Simulation summary

[r²SCAN] Ca2Zn3Ga in Fmmm: electronic density of states at the Fermi level N(EF) = 0.52 per eV per atom
[r2SCAN+U+rVV10] Cs2TlTiCl6 in P-1: nearest-neighbour Ti–Cl distance = 2.43 Å, nearest-neighbour Tl–Cl distance = 3.02 Å, nearest-neighbour Cs–Cl distance = 3.52 Å
[r²SCAN] orthorhombic Mn2Co3Al in Cmmm, no. 65: V/N = 11.4 A^3/atom
[r2SCAN+rVV10] monoclinic CsThS2F in P21/m, no. 11: stiffness matrix element C44 = 17.3 GPa, stiffness matrix element C55 = 4.1 GPa, stiffness matrix element C66 = 14.2 GPa, stiffness matrix element C15 = 2.8 GPa, stiffness matrix element C25 = 0.0 GPa, stiffness matrix element C35 = -3.3 GPa
[r2SCAN shifted to the HSE06 gap] rhombohedral Ag3CuO2 in R-3m, no. 166: index of refraction at 589 nm for light polarized perpendicular to the c-axis = 2.70, nc(589 nm) = 2.63
[r2SCAN+rVV10] monoclinic Rb2CaSnBr6 in P21/c, no. 14: Ca NQCC (absolute value) = 0.358 MHz, highest Ca NQR frequency = 0.074 MHz, Vzz(Sn) = 1.08 ×10²¹ V/m², Sn-site field-gradient asymmetry parameter = 0.44
[r²SCAN] monoclinic Li4Ca3Mn2N6 in C2/m, no. 12: effective mass of holes in a direction inclined at 2° to [10−1] = 2.9 m0, m*h,b = 7.3 m0, effective mass of holes in a direction inclined at 3° to [101] = 10 m0
[r2SCAN+rVV10] orthorhombic silicon monoselenide (SiSe) in Imma, no. 74: average volume of silicon atoms by Bader partitioning = 14.5 Å3, average volume of selenium atoms by Bader partitioning = 37.4 Å3